Simulation summary

- ordered CuBr₀.₅I₀.₅ [R3m]: GFN1-xTB (tight binding) hole conductivity effective mass (directional harmonic mean) 1.063 m_e, VRH shear modulus G 14.68 GPa, Young's modulus E in the Hill approximation 40.17 GPa, elastic stiffness constant C11 75.43 GPa, elastic stiffness constant C12 40.89 GPa